{"formula": "ion-pair process e⁻ + MoH(CO)5 → [MoH(CO)4]⁻ + [CO]⁺ + e⁻ (gas phase)", "xc": "r²SCAN-D4//ωB97X-D3(BJ)", "remark": "not checked against measurements", "thermochemical threshold energy at 0 K [eV]": 12.32}
{"formula": "hydroxyl-covered (0001) face of alpha-Al2O3 bearing 15.3 bridged OH groups per square nanometre", "case": "C atom (in a molecule with no bond to the surface; bonded to 3 H and C; one of 2 alike) of intact adsorbed iPrOH, surface coverage 0.73 nm⁻²", "xc": "r²SCAN+rVV10", "bond length C-H [Å]": 1.09, "bond length C-C [Å]": 1.52, "height above the adsorbate-free surface's top heavy atom [Å]": 3.3}
{"formula": "Cu", "sg": "Fm-3m", "case": "Cd on Cu's site at the top of the slip by 1/2[1-10] on (110)", "xc": "PBEsol on r²SCAN geometries", "remark": "not checked against measurements", "segregation energy (on the site nearest the fault plane, negative if bound) [eV]": -0.122}
{"formula": "ZrBe5", "sg": "P6/mmm", "case": "r2SCAN structure", "xc": "r²SCAN + spin-orbit coupling + Boltzmann transport with a constant relaxation time", "remark": "the same calculation in r2SCAN missed its lab check on Hall coefficients for a constant mean free path", "ordinary weak-field Hall coefficient at 295 K (negative if electron-like) (field along a) [×10⁻¹⁰ m³/C]": 7.27, "ordinary weak-field Hall coefficient at 295 K (negative if electron-like) (field along c) [×10⁻¹⁰ m³/C]": 12.3, "ordinary weak-field Hall coefficient at 295 K (negative if electron-like) (averaged over directions) [×10⁻¹⁰ m³/C]": 8.93}
{"formula": "formation of 2 N* from surface-bound N2 on the (110) facet of Mo with CN already adsorbed at an areal density of 5.3 nm⁻²", "case": "periodic surface cell of 1.12 square nanometres", "xc": "rev-vdW-DF2", "remark": "this method missed its lab check on clean surfaces' barriers; the layer rearranges into a higher form than its reference, and a lower one may exist", "activation barrier from the adsorbed reactant [eV]": 0.77, "reverse activation barrier from the separately adsorbed products [eV]": 2.81, "energy of the transition state less that on the clean surface, both relative to the gas [eV]": 1.03}
{"formula": "amorphous In-Ga-Zn oxide (In:Ga:Zn = 1:2:1)", "case": "O atom (bonded to 1 In and 2 Ga; 2.43 Å from the defect) at interstitial H (charge -1; as H on metal; nearest metals Zn at 1.5 Å, Ga at 2.1 Å, In at 3.3 Å, Zn at 3.4 Å and Ga at 3.5 Å)", "xc": "DFT-r2SCAN", "remark": "not checked against measurements; a learned potential made the glass; usually not the lowest form at this charge; includes a lasting rearrangement of the glass; without the cell's charged background, about 0.2 eV higher per unit of positive charge; with the core hole its sign may differ", "initial-state O 1s binding-energy shift (relative to its element's mean in the defect-free film) [eV]": -0.03, "initial-state O 1s binding-energy shift (relative to the same atom without the defect) [eV]": -0.05}
{"formula": "thermal ALD of Ir on Ir(111) from Ir(CH2CHCH2)3, then CH3CH(CH3)OH", "case": "doses: 10 Pa for 2 s then 100 Pa for 10 s, with 5 s purges", "xc": "a mean-field microkinetic model on rev-vdW-DF2 (worse than guessing on published processes)", "remark": "this model missed its lab check; the precursor already loosens a ligand as it lands; the model has no sink for the precursor's carbon, so any that stays limits growth; unlimited, CVD-like growth from an endless supply of gas, with solid C favoured", "net Ir growth per cycle (300 °C) [atoms/nm²]": 0.18, "net Ir growth per cycle (400 °C) [atoms/nm²]": 0.58}
{"formula": "loss of one I atom from adsorbed SiFI2 to the surface, forming SiFI* and I*, on Si-terminated Mo3Si(110)", "xc": "RPBE//rev-vdW-DF2", "remark": "not checked against measurements", "reaction energy (each species adsorbed separately) [eV]": 0.09}
{"formula": "Ni(tmeda)Cl2* + AlI2* → Ni(tmeda)Cl* + AlClI2* on the Al/Ni-terminated NiAl(110) surface", "case": "tmeda: tetramethylethylenediamine", "xc": "harmonic transition-state theory on RPBE//rev-vdW-DF2", "remark": "a pose with a barely broken bond is lower; further bonds break past the saddle", "log10 of the backward rate constant in s⁻¹ (300 °C, per site at unit coverages)": 4.0}
{"formula": "indium gallium zinc oxide", "sg": "P2/m, #10", "case": "N_i defect, Ga and Zn ordered in rows, charge +3, atom: O with 1 N at 1.26 Å and 1 Ga at 2.19 Å, 1.3 Å from the defect", "xc": "DFT-r2SCAN", "Bader charge of O (ground state) [e]": -0.68}
{"formula": "hydroxylated monoclinic ZrO2(-111), with 4.5 bridging OH per nm²", "case": "reaction O-H* + Hf(MeCp)2Me2 → O-Hf(MeCp)Me2* + MeCpH (Hf(MeCp)2Me2 = dimethylbis(methylcyclopentadienyl)hafnium), 1.33 nm² cell, gas at 10 Pa", "xc": "transition-state theory on r²SCAN+rVV10", "remark": "this method missed its lab check on sticking probabilities; a lower path may exist; with estimated vibrations", "log10 of the net rate per site in s⁻¹, ignoring competing reactions (150 °C)": -2.8, "log10 of the net rate per site in s⁻¹, ignoring competing reactions (250 °C)": -2.7, "log10 of the net rate per site in s⁻¹, ignoring competing reactions (350 °C)": -2.7, "log10 of the net rate per site in s⁻¹, ignoring competing reactions (450 °C)": -2.6}
{"formula": "TS2 (aqueous Si–O cleavage by HF2⁻, Si(OSiH3)(OH)2-OSiH3 cluster model of SiO2)", "case": "3 further explicit waters, etchant at 1 mol/L, associative path; at this point: H transfer", "xc": "B3LYP-D4/C-PCM", "remark": "the vibrations don't confirm a saddle", "Si-O distance (bond to the leaving group) [Å]": 1.849, "magnitude of the imaginary frequency [cm-1]": 23}
{"formula": "single aluminum adatom on suspended monolayer WSe2 (1H polytype) without defects", "xc": "RPBE on r²SCAN+rVV10 geometries", "remark": "the same calculation in r2SCAN+rVV10 missed its lab check", "binding energy (at its deepest site, against the free atom, positive if bound) [eV]": 0.38, "energy relative to the free atom (at the transition state for passing through) [eV]": 2.16}
{"formula": "hexagonal wurtzite Al0.75Sc0.25N having Zn on 6.25% of its cation sites and compensating vacancies on 2.08% of its N sites", "case": "zero stress, single Al33Sc12Zn3N47 SQS, monodomain state", "xc": "DFT-r2SCAN", "remark": "the same calculation in r2SCAN+rVV10 missed its lab check", "piezoelectric constant d33 [pm/V]": 12.8, "piezoelectric constant d31 [pm/V]": -4.8, "piezoelectric constant d15 [pm/V]": -3.0, "piezoelectric constant d33,f of a clamped film (along c) [pm/V]": 8.12}
{"formula": "NiCp2 adsorbed on amorphous SiO2 with 4.1 OH per nm²", "case": "molecular adsorption, coverage 0.69 nm⁻²", "xc": "r²SCAN+rVV10", "remark": "this method missed its lab check; one small patch, and a learned potential made the glass; the surface is metastable, as it has a lower form", "adsorption energy (negative if bound) [eV]": -0.85}
{"formula": "EtNH2 adsorbed on bare RuAl(110)", "case": "molecular adsorption, coverage 1.00 nm⁻²", "xc": "vdW-DF2", "shortest bond from adsorbate N to surface Ru [Å]": 2.36}
{"formula": "H-covered Si(111)", "case": "reaction GeH2(g) + H* → GeH3* (insertion in a surface bond) at a surface Si atom, 1.15 nm² cell", "xc": "HSE06-D3(BJ)//r²SCAN+rVV10", "remark": "its k-points omit Γ, so the gap may be too wide", "theoretical gap of the thin slab with its surface states (before the step) [eV]": 1.68, "highest occupied level of the slab (before the step, relative to vacuum) [eV]": -5.24, "lowest unoccupied level of the slab (before the step, relative to vacuum) [eV]": -3.56, "theoretical gap of the thin slab with its surface states (at the transition state) [eV]": 1.68, "theoretical gap of the thin slab with its surface states (with the products adsorbed) [eV]": 1.68}
{"formula": "the product complex of the gas-phase silylation TiF4 + SiH2Cl2 → Ti(SiHCl2)F3 + HF", "case": "singlet", "xc": "PW6B95-D3(BJ)//ωB97X-D3(BJ)", "remark": "not checked against measurements", "enthalpy at 298 K relative to the separated reactants [kJ/mol]": 153.5}
{"formula": "organosilicate glass (SiCOH) with one methyl group to each Si (modelled as Si22C22O33H66)", "case": "reaction Si-O + H2 → Si-H + H-O of one molecule with one Si-O bond, at one 1.63 Å bond picked as typical, with the attacked Si bonded to 3 O and 1 C, and the leaving O to 2 Si at an angle of 148° to the bond", "xc": "transition-state theory on r²SCAN+rVV10", "remark": "not checked against measurements; the glass is a bond-switching model; no tunnelling or back reaction", "log10 of the prefactor in s⁻¹ (including the zero-point term, 25 °C)": 10.9, "log10 of the rate constant in s⁻¹ (once the molecule is beside the bond, 400 °C)": -9.2, "log10 of the rate per bond in s⁻¹ (in equilibrium with the gas at 1 bar, 400 °C)": -14.0, "log10 of the prefactor in s⁻¹ (including the zero-point term, 400 °C)": 10.8, "log10 of the rate constant in s⁻¹ (once the molecule is beside the bond, 900 °C)": -0.8, "log10 of the rate per bond in s⁻¹ (in equilibrium with the gas at 1 bar, 900 °C)": -5.2}
{"formula": "bare (111)-oriented aluminum surface", "case": "O atom (bonded to Mo, and to Al of the surface; one of 2 alike) of intact adsorbed MoO2Cl2, surface coverage 0.91 nm⁻²", "xc": "r²SCAN ΔSCF on r²SCAN+rVV10 geometries", "remark": "its lab check passed, but had no case like this; partly dissociated, with a bond stretched by over 18%; at best metastable, as a reacted form is lower", "core-level O 1s binding energy (from the Fermi level, calibrated to one measured line) [eV]": 529.44}
{"formula": "zinc-blende gallium monophosphide", "sg": "F-43m, #216", "case": "W_Ga defect", "xc": "r²SCAN with HSE06 band edges", "remark": "such peaks were too low in GaN", "emission peak if radiative (electron capture at charge +1) [eV]": 1.08}
{"formula": "amorphous phase of In-Ga-Zn-O with 3:1:1 cation stoichiometry", "case": "Ga atom (neighbours O at 1.88, 1.92, 1.96 and 1.97 Å; H at 1.86 Å; nearest metal In at 3.01 Å; 1.86 Å from the defect) at an O vacancy holding one H (charge +1; as H on metal; the missing O was bonded to 3 In and 1 Ga; nearest metals Ga at 2.0 Å, In at 2.3 Å, In at 2.4 Å, In at 2.5 Å and In at 2.9 Å)", "xc": "DFT-r2SCAN", "remark": "such values missed their lab check; a learned potential made the glass; the sign means little, as η is near 1", "quadrupole coupling C_Q of ⁷¹Ga [MHz]": -13.8, "field-gradient asymmetry η": 0.94}
{"formula": "electron-attachment-induced cleavage of vapor-phase N2H2 into neutral N2H and the atomic hydrogen anion", "case": "parent molecule: diazene", "xc": "PBE0-D3(BJ)//ωB97X-D3(BJ)", "remark": "not checked against measurements", "thermochemical threshold energy at 0 K [eV]": 1.92}
{"formula": "zinc blende Ga0.75Sc0.25N with compensating vacancies on 2.08% of the cation sites and compensating vacancies on 2.08% of the N sites", "case": "stress-free, one quasi-random Ga35Sc12N47 cell", "xc": "r²SCAN+rVV10", "volume per cation site [Å³]": 24.31}
{"formula": "adsorbed Ir(CH2CHCH2)2 on Al/Ir-terminated IrAl(110)", "xc": "rev-vdW-DF2", "remark": "a bond is so stretched that an adsorbate may be little more than its pieces; some starts fell apart, so it may be short-lived", "shortest bond from adsorbate Ir to surface Al [Å]": 2.40, "shortest bond from adsorbate Ir to surface Ir [Å]": 2.65, "shortest bond from adsorbate C to surface Ir [Å]": 2.17, "longest C-C bond length within the adsorbate [Å]": 1.50, "Ir-H bond length within the adsorbate [Å]": 1.95, "C-H bond length within the adsorbate [Å]": 1.15}
{"formula": "H-covered Ge(001)-2×1, with its top layer of Si", "case": "reaction H* + H* → H2(g) (recombinative desorption) with one atom from each of two neighbouring top atoms that aren't dimerised (SiH-H and SiH-H), 2.56 nm² cell", "xc": "HSE06-D3(BJ)//r²SCAN+rVV10", "remark": "r2SCAN+rVV10 missed its lab check on barriers; a lower path may exist", "activation barrier [eV]": 2.69, "reverse barrier (from the adsorbed products) [eV]": 2.44}
{"formula": "two-layer H-MoTe2 slab in parallel orientation shearing from AbA-BcB to AbA-CaC stacking order", "case": "P⊥ = 1 GPa, sites bottom → top, anions uppercase", "xc": "DFT (LDA)", "remark": "the same calculation in r2SCAN+rVV10 missed its lab check", "width of a shear domain wall (Frenkel-Kontorova model) [nm]": 2.56}
{"formula": "[Ru(H2O)6]³⁺(aq) + C7H6N2(aq) ⇌ [Ru(C7H6N2)(H2O)5]³⁺(aq) + H2O", "case": "ligand, in any protonation state: benzimidazole", "xc": "r²SCAN-D4/SMD//B3LYP-D4 with 12 explicit outer waters", "remark": "the same calculation in ωB97M-V/SMD missed its lab check; the method's mean absolute error on like measurements is 1.9 log units", "log10 of the binding constant at 25 °C": 9.1}
{"formula": "N2/β-Si3N4(0001) with 6.0 OH and 6.0 NH per nm²", "case": "molecular adsorption, coverage 0.67 nm⁻²", "xc": "rev-vdW-DF2//r²SCAN+rVV10", "remark": "not checked against measurements; the surface is metastable, as it has a lower form", "adsorption energy (negative if bound) [eV]": -0.13}
{"formula": "complexation reaction [MoF5(H2O)]²⁻ + F⁻ = [MoF6]³⁻ + H2O in water", "xc": "ωB97M-V/SMD//B3LYP-D4 with 12 explicit outer waters", "remark": "this method missed its lab check; the method's mean absolute error on like measurements is 1.8 log units", "log10 of the binding constant at 25 °C": -0.7, "standard Gibbs energy of reaction at 25 °C [kJ/mol]": 4.2}
{"formula": "cobalt disilicide", "sg": "Fm-3m, #225", "case": "freestanding 0.61-nm-thick (111)-oriented thin film, 6-atomic-layer slab, both surfaces Si-terminated, unrelaxed spacing of 0.77 Å to the subsurface Co layer, ordered H adlayer (8.2 atoms/nm²) on the top surface, T = 300 K, transport along [10-1]", "xc": "PBEsol on rescaled r²SCAN geometries", "remark": "not checked against measurements", "ballistic conductance per width (Fermi level shifted by -0.2 eV) [G₀/nm]": 5.91, "ballistic conductance per width (Fermi level shifted by -0.1 eV) [G₀/nm]": 5.12, "ballistic conductance per width (Fermi level shifted by +0.1 eV) [G₀/nm]": 4.15, "ballistic conductance per width (Fermi level shifted by +0.2 eV) [G₀/nm]": 4.03}
{"formula": "gas-phase ligand-exchange TS for SiHCl3 + AlCl3 → SiCl4 + AlHCl2", "case": "singlet pathway", "xc": "ωB97X-D3(BJ)", "Al-H distance (forming bond) [Å]": 1.69, "Al-H Mayer bond order (forming bond)": 0.40}